Simulation summary

antipolar Pbca Hf0.5Zr0.5O2 (001) slab in vacuum (4 cation layers), indexed with a = 10.0 Å, b = 5.2 Å, c = 5.1 Å, alternating Hf/Zr layers, no adsorbates
functional: r2SCAN+rVV10
remark: not checked against measurements
interlayer spacing between cation layers 1 and 2 (numbered from the surface, averaged over both faces): 2.481 Å
interlayer spacing between cation layers 2 and 3 (numbered from the surface, averaged over both faces): 2.538 Å

a free-standing (100) film of 6 cation layers cut from polar orthorhombic (Pca21) ZrO2, polar axis c, with 1 NH3 taken up on each face per 26 Å² cell
functional: r2SCAN+rVV10
remark: not checked against measurements
interlayer spacing between cation layers 1 and 2 (numbered from the surface, averaged over both faces): 2.640 Å
interlayer spacing between cation layers 2 and 3 (numbered from the surface, averaged over both faces): 2.647 Å
interlayer spacing between cation layers 3 and 4 (numbered from the surface, averaged over both faces): 2.643 Å

isolated slab with 4 metal-atom layers built from bulk ferroelectric Pca21 HfO2 in the (001) orientation, polar axis [001], H2O-covered surfaces (2 H2O/26 Å² each)
functional: r2SCAN+rVV10
remark: not checked against measurements; it may have no barrier to the lower form; only metastable
d_1,2 (cation layers numbered from the P+ surface): 2.575 Å
d_2,3 (cation layers numbered from the P+ surface): 2.527 Å
d_3,4 (cation layers numbered from the P+ surface): 2.702 Å

a free-standing (001) film of 10 cation layers cut from rutile (P42/mnm) TiO2, 2×2 cell, with 4 H2O taken up on each face per 84 Å² cell
functional: r2SCAN+rVV10
remark: not checked against measurements
interlayer spacing between cation layers 1 and 2 (numbered from the surface, averaged over both faces): 1.218 Å
interlayer spacing between cation layers 2 and 3 (numbered from the surface, averaged over both faces): 1.714 Å
interlayer spacing between cation layers 3 and 4 (numbered from the surface, averaged over both faces): 1.273 Å
interlayer spacing between cation layers 4 and 5 (numbered from the surface, averaged over both faces): 1.671 Å
interlayer spacing between cation layers 5 and 6 (numbered from the surface, averaged over both faces): 1.291 Å

a free-standing (10-10) film of 5 cation layers cut from wurtzite (P63mc) AlN, bare
functional: r2SCAN+rVV10
remark: not checked against measurements
interlayer spacing between cation layers 1 and 2 (numbered from the surface, averaged over both faces): 2.627 Å
interlayer spacing between cation layers 2 and 3 (numbered from the surface, averaged over both faces): 2.658 Å